When a single Mo-for-Ni substitution 1.4 Å under the terminating Al plane of NiAl(100) is calculated with r2SCAN+rVV10 on rescaled rev-vdW-DF2 geometries (remark: the same calculation in rev-vdW-DF2 missed its lab check on pure metals; the clean slab may be magnetic), the substitution energy of Mo for Ni relative to solid Mo and ferromagnetic bulk Ni is 1.22 eV.

When bismuth at the lanthanum position in A-type La2O3 (charge -2, atom: O with 1 Bi at 2.48 Å and 5 La at 2.54 to 2.77 Å, 2.5 Å from the defect) is calculated with r2SCAN ΔSCF (remark: such values missed their lab check; metastable, as the same atoms form a lower defect), the ΔEB(O 1s) relative to the same site in the perfect lattice is 0.05 eV, the ΔEB(O 1s) relative to the perfect-crystal O site average is -0.21 eV, the initial-state contribution to the O 1s core-level shift relative to the same site in the perfect crystal is 0.23 eV and the final-state contribution to the O 1s core-level shift relative to the same site in the perfect crystal is -0.18 eV.

When Si-substituted GaSb (F-43m, Sb-site dopant fraction 6.25%, dopant concentration 1.1×10²¹ cm⁻³) (periodic impurities in the neutral charge state, lattice vectors from r2SCAN+rVV10 before doping) is calculated with r2SCAN meta-GGA (remark: the same calculation in HSE06 missed its lab check), the SOC correction to m*_opt for the undoped host with rigid bands filled to the same hole density is 29 %.

We ran r2SCAN ΔSCF on HSE06 geometries on a C atom (bonded to 1 F at 1.43 Å and 3 Si at 1.90 to 1.96 Å; bonded to the added F; 0.9 Å into the 4H-SiC from the interface at the C face (000-1) of 4H-SiC) at a C dangling bond (backed by three Si) with added F (charge 0; 0.2 Å into the 4H-SiC from the interface at the C face (000-1) of 4H-SiC) in a stack of nitrided SiO2 on the (0001) and (000-1) faces of 4H-SiC (remark: atoms' shifts narrowly missed their lab check; one small model of the interface) and found that its ΔEB(C 1s) relative to the same atom in the defect-free system is 1.97 eV.

We ran LAK on r2SCAN geometries on a Zn atom (bonded to 4 O; 3.60 Å from the defect) at an O vacancy (charge 0; the missing O was bonded to 4 Zn; nearest metals Zn at 1.3 Å, Zn at 1.7 Å, Zn at 1.8 Å, Zn at 2.9 Å and Zn at 3.5 Å) in a-Ga-Zn-O (cation ratio Ga:Zn = 1:5) (remark: such values missed their lab check; a learned potential made the glass) and found that its ⁶⁷Zn quadrupolar coupling constant C_Q is 14.9 MHz.

When the band of the rock of CH3 bonded to Si (the 2nd highest in wavenumber of 3 such; one mode per cell) at the reacting site after the step O-H* + SiMe3(NEt2) → O-SiMe2(NEt2)* + CH4 on amorphous SiO2 surface with 4.1 OH groups per nm² (A_cell = 1.5 nm²) is calculated with rev-vdW-DF2 (remark: not checked against measurements; one small patch, and a learned potential made the glass; the product may have lower forms), the IR intensity per cell from the dynamic dipole normal to the surface is 1.5 km/mol.

We ran r2SCAN meta-GGA on an ordered substitutional alloy with Ga occupying 1/16 of the Ge sites in Ge in Fd-3m (Ge15Ga (R3m), uncharged cell, stretched in the [111] direction with all other strains free to relax) and found that its strain energy at 1% tensile strain is 0.9 meV/atom, its strain energy at 2.5% tensile strain is 5.6 meV/atom, its strain energy at 5% tensile strain is 22.0 meV/atom, its strain energy at 7.5% tensile strain is 48.4 meV/atom, its strain energy at 10% tensile strain is 83.2 meV/atom and its strain energy at 12.5% tensile strain is 125.0 meV/atom.

When an O atom (neighbours Ga at 1.84 Å (which has 4 O), In at 2.11 Å (6 O), In at 2.14 Å (5 O); 2.73 Å from the defect) at an O vacancy (charge 0; the missing O was bonded to 1 In and 2 Ga; nearest metals In at 1.7 Å, Ga at 1.8 Å, Ga at 2.6 Å, Ga at 3.1 Å and In at 3.8 Å) in In-Ga-Zn oxide (amorphous, 3:2:1 metal atomic ratio) (broadening of 1 eV, energy axis shifted so the ZnO peak matches experiment) is calculated with r2SCAN with half a core hole (remark: such values missed their lab check; a learned potential made the glass), the O K-edge onset energy (σ = 0.25 Mb) is 531.70 eV, the centroid energy of the O K-edge absorption spectrum between 528 and 548 eV is 538.67 eV, the X-ray absorption peak energy Ep (O K edge, 1st of 4 peaks) is 533.7 eV, the E_peak (O K-edge XAS, 2nd of 4 peaks) is 535.7 eV, the O K-edge XANES peak position (peak 3 of 4) is 540.9 eV and the O K-edge XANES peak energy (peak 4 of 4) is 543.0 eV.

We ran r2SCAN on HSE06 geometries on Mg on Al's site next to Zn on Al's site in wurtzite AlN in P63mc (charge -1, spin 1/2, about Cs symmetry, nucleus: N with 4 Al at 1.88 to 1.90 Å, 2.95 Å from the atom with the most spin, mean of 2 alike) (remark: in a test radical the isotropic part was over 25% off the all-electron value) and found that its isotropic hyperfine parameter A_iso of ¹⁴N is 2.20 MHz and its axial part b of the ¹⁴N hyperfine interaction (A∥ = a_iso + 2b) is 1.60 MHz.

When the first activated complex formed when an aqueous HF2⁻ ion breaks the silicon–germanium bond of the SiGe model compound Si(OH)2F-GeH3 (3 further explicit waters, etchant at 1 mol/L, associative path; at this point: Si-F forms) is calculated with B3LYP-D4/C-PCM, the Si(central)–Ge(leaving) bond length is 2.378 Å, the imaginary-mode frequency νi (magnitude) is 125 cm⁻¹, the r(Si–F, forming) is 2.349 Å and the ∠(forming bond, bond to LG) is 79 °.

When the reaction Si-O + NH3 → Si-NH2 + H-O of one molecule with one Si-O bond in amorphous phase of La2Si2O7 (at a representative 1.61 Å Si–O bond, with the attacked Si coordinated by 4 O, and the leaving O by 1 Si and 2 La at 95° and 139° to that bond) is calculated with r2SCAN on r2SCAN+rVV10 geometries (remark: barely checked against measurements; a learned potential made the glass; other bonds change too; probably about 0.2 eV too low, to judge by coupled cluster on molecules; the search is unsure in glasses with a metal; includes the molecule's move from another atom, where it may react more easily; the attacked bond doesn't fully break), the energy barrier relative to the most stable pre-reaction complex at the bond is 2.15 eV.

We ran r2SCAN ΔSCF on a Ga atom (with a share of the trapped electrons; neighbours O at 1.86, 1.91 and 1.92 Å; nearest metal Ga at 2.49 Å; 1.53 Å from the defect) at an O vacancy (charge 0; the missing O was bonded to 3 Ga; nearest metals Ga at 1.5 Å, Ga at 1.5 Å, Ga at 2.4 Å, Ga at 2.9 Å and Ga at 3.3 Å) in a-Ga-Zn-O (cation ratio Ga:Zn = 5:1) (remark: not checked against measurements; a learned potential made the glass) and found that its Ga 2p chemical shift in binding energy, referenced to the average of all Ga sites in the defect-free film is -0.94 eV.

When carbon at the oxygen position in zincite (ZnO) (N↑ − N↓ equivalent to 3 μB at q = +1 and 2 μB at q = 0) is calculated with HSE06 hybrid DFT (remark: one charge is never the lowest (negative U); such values missed their lab check), the reorganization energy in charge state +1, from the optimized geometry of charge state 0 is 0.75 eV, the dimensionless Huang–Rhys coupling constant S for the defect relaxing in charge state +1 from its charge 0 geometry is 29, the effective vibrational energy ħΩ of the charge +1 state along the +1/0 configuration coordinate is 21 meV, the reorganization energy in charge state 0, from the optimized geometry of charge state +1 is 0.83 eV, the dimensionless Huang–Rhys coupling constant S for the defect relaxing in charge state 0 from its charge +1 geometry is 30 and the effective vibrational energy ħΩ of the charge 0 state along the +1/0 configuration coordinate is 23 meV.

When titanium at the molybdenum position adjacent to hydrogen in an interstitial position in 2H-MoS2 in P63/mmc (2H polytype, at the measured lattice, charge -1, Cs symmetry, local vibrational mode: the highest of 3, mainly a stretch of S-H) is calculated with RPBE (remark: the structure may be metastable in r2SCAN), the harmonic frequency ω is 2459 cm⁻¹.

When a C atom (in a molecule with no bond to the surface; bonded to H, 2 C and Hf; one of 8 alike) of intact adsorbed Hf(MeCp)2Me(OMe) on hydroxylated alpha-phase Al2O3 (0001) with 15.3 × 10¹⁴ bridging OH groups per cm² (adsorbate coverage of 0.73 per nm²) is calculated with HSE06 ΔSCF on r2SCAN+rVV10 geometries (remark: its lab check passed, but had no case like this), the binding energy Eb of the carbon 1s level with respect to the vacuum level of the surface without adsorbates (calibrated to one measured line) is 289.11 eV.

We ran RPBE on r2SCAN geometries on an Ag atom inserted into amorphous Ir45Ta55 (initial guess: largest voids, structure relaxed, mean across sites) (remark: not checked against measurements; a learned potential made the glass; other atoms move most in some hops) and found that its transition-state solution energy for the easiest hop, relative to bulk silver is 3.31 eV.

When F/IrAl(110) with Al/Ir termination, F present as an atomic layer (5.9 fluorine atoms per square nanometer) is calculated with RPBE on rescaled rev-vdW-DF2 geometries (remark: the same calculation in rev-vdW-DF2 missed its lab check on pure metals), the mean E_ads per F from HF(g) with release of ½ H2(g), negative for exothermic adsorption is -0.55 eV.

When the reaction Rh(MeCp)* → Rh(cyclo[C(CH2)CHCHCHCH])* + H* on Rh(211) precovered with 5.6 O per nm² (1.07 nm² cell) is calculated with harmonic transition-state theory on r2SCAN+rVV10//rev-vdW-DF2 (remark: the same calculation in rev-vdW-DF2 missed its lab check on clean surfaces' barriers; the search may have missed a lower arrangement of the layer; the slab's lower magnetic state isn't used), the log10 of the forward rate coefficient in s⁻¹ at 200 °C is 5.1, the log10 of the forward rate coefficient in s⁻¹ at 300 °C is 6.4, the log10 of the forward rate coefficient in s⁻¹ at 400 °C is 7.2 and the log10 of the reverse rate coefficient in s⁻¹ per surface site at 300 °C, for unit coverages of the reacting species is 3.9.

When the surface reaction CO(ad) → C(ad) + O(ad) on Mo(110) with coadsorbed bromine at 6.2 atoms/nm² (lateral cell area: 1.12 nm²) is calculated with RPBE//rev-vdW-DF2 (remark: the barrier may be too high, as the path starts above the reactants' lowest state; any barrier to entering the layer is left out), the TS energy vs. gas-phase reactant is 0.07 eV.

When the aq. reaction producing GeH2(OH)(ONH2) + SiH4 from NH2OH + GeH2(OH)(SiH3) (1 mol dm⁻³ in pure water, undissociated forms, no explicit solvent) is calculated with LC-ωPBE-D3(BJ)/SMD//B3LYP-D4 (remark: checked against only a few measurements), the ΔrG(25 °C) is -18.3 kJ/mol.

We ran ωB97M-V with measured sublimation enthalpies and rev-vdW-DF2's formation energy of the solid on the reaction Ti(N(CH3)2)2Cl2(g) + 4 SiH3N(CH3)2(g) → TiSi2(s) + 6 CH3NCH2(g) + 2 SiH3Cl(g) + 6 H2(g) (remark: this method missed its lab check) and found that its ΔHr at 298 K is 7.19 eV.

When a surface Hf atom (bonded to 6 O, and to Br of the adsorbate; 1.5 Å below the adsorbate-free surface's top heavy atom; one of 2 alike) beside intact adsorbed SiBr4 on hydroxyl-covered monoclinic HfO2(-111) with OH densities of 2.3 nm⁻² (terminal) and 2.3 nm⁻² (bridging) (adsorbate coverage of 0.76 per nm²) is calculated with r2SCAN ΔSCF on r2SCAN+rVV10 geometries (remark: its lab check passed, but had no case like this; partly dissociated, with a bond stretched by over 18%; at best metastable, as a reacted form is lower; less sure for a transition metal in a compound), the EB(Hf 4f7/2) − EB(substrate Hf 4f7/2) is 0.29 eV, the initial-state Hf 4f7/2 chemical shift referenced to the substrate signal is 0.26 eV and the screening component of the substrate-referenced hafnium 4f7/2 binding-energy shift is 0.03 eV.

We ran r2SCAN meta-GGA on B on C's site next to B on Si's site in 3C-SiC in F-43m (3C polytype, charge 0, C3v symmetry) and found that its average B–C distance over 3 C neighbors of the defect B atom closest to C is 1.642 Å, its average B–Si distance over 3 Si neighbors of the defect B atom closest to Si is 1.921 Å and its total spin moment m_spin is 0 μB.

When Ni_5 on θ-TaN(0001) terminated by 1 ML NH at the next N sites (most stable structure located, not reacted with the substrate) is calculated with RPBE (remark: the same calculation in r2SCAN+rVV10 missed its lab check; a lower flat form between the capping groups may have been missed; a much lower form may have been missed; rests on an intact structure that is metastable against reacting with the surface; the flat form may be barely stable, or a saddle; an idealized termination), the splitting energy into 3-atom + 2-atom adsorbed clusters is 0.38 eV.